Calculated properties

Hf3Co [Cmcm], neutral Hf vacancy (15-fold site), 24-atom cell, Co-rich / PBEsol / defect formation energy 2.79 eV
Cs2HgF6 [Fm-3m] / SevenNet-0 (machine-learned potential) (remark: without LO-TO splitting) / ω_max(Γ) 352 cm⁻¹
trigonal ordered Ba0.5Sr0.5(10-10) surface [P-3m1], 11.0 Å film / MS0 (remark: doubtful: it includes the strain energy of another functional's geometry) / γ_surf 0.34 J/m^2
LiHg11Se6Te6 [P1], far pair / PBEsol (remark: doubtful: the reference from which the result counts may be unsound) / binding energy E_b of the defect pair (negative for attraction) 0.429 eV